First-principles data

- amorphous InGaZnO4 of low density (5.24 g/cm³), In atom (bonded to 5 O at 2.06 to 2.25 Å), defect-free, quenched sample 7: r2SCAN with semicore states (remark: such values missed their lab check, which had only other elements; a learned potential made the glass) quadrupole coupling C_Q of ¹¹⁵In 189 MHz